First-principles data

Ga on Zr's site next to Ti on Zr's site in monoclinic ZrO2 in P21/c (charge -1, atom: Ti with 7 O at 1.88 to 2.40 Å, part of the defect) was studied in HSE06 ΔSCF on r2SCAN geometries (remark: such values missed their lab check, which had only other elements), where its ΔE$_B$(Ti 2p) relative to Ti_Zr (q = 0) equals -0.32 eV.
A Ti atom (bonded to 5 N at 1.93 to 2.14 Å; 2.3 Å from the defect's centre; 0.3 Å into the electrode from the electrode's outer plane) at an O vacancy (2.1 Å into the amorphous Al2O3 from the electrode's outer plane) in a stack of amorphous Al$_2$O$_3$ capacitor with TiN(001) electrodes and 5.2 excess O atoms per nm² was studied in PBEsol ΔSCF on r2SCAN geometries (remark: atoms' shifts narrowly missed their lab check; one small model of the interface; the stack has a lower, rebuilt form), where its ΔBE (Ti 2p, same atom, with defect minus without) equals -0.71 eV, its Ti 2p binding-energy shift excluding final-state screening, vs. the same atom with no defect equals -0.36 eV and its Ti 2p ΔBE, final-state part (with defect minus without, same atom) equals -0.35 eV.